Computed values

1. CH3C(C)C(CH)CH3 adsorbed on Ru(10-11): rev-vdW-DF2 Bader net charge Q_ads -0.94 e, work function change upon adsorption at one adsorbate per 0.93 nm² -0.83 eV, highest unscaled harmonic adsorbate frequency ω_max 3026 cm^-1